DFT results

Hf₃B₂N (P3̄m1, no. 164), uniaxial [0001] strain of -2.4% by PBEsol → calculated band gap 0.00 eV
LuSe5 (Cmcm), at 1.5 GPa by rev-vdW-DF2 → volume 25.3 Å³ per atom
Sr₂P₂O₂Se₃ (C2/m, no. 12) by PBEsol → directional harmonic mean hole mass ⟨1/m_h*⟩⁻¹ 0.246 m_0
Y₄Al₅Zn (Amm2, no. 38) by HSE06 → volume 22.4 Å³ per atom
WRu₈ (I4/mmm, no. 139), applied [001]–[110] shear of +1.5% by HSE12s → DOS near E_F (about ±0.2 eV) 0.879 states/eV per atom
GdPtPO (P4/nmm, no. 129) by LDA (VWN) → net spin moment 1.73 μB/atom
GeCl₃ (R3̄, no. 148) by MACE-MPA-0+D3(BJ) (machine-learned potential) → volume 34.4 Å³ per atom
ordered Hg₀.₅Zn₀.₅Se (Pm, no. 6) by PET-OMAD-S (machine-learned potential) → volume 25.4 Å³ per atom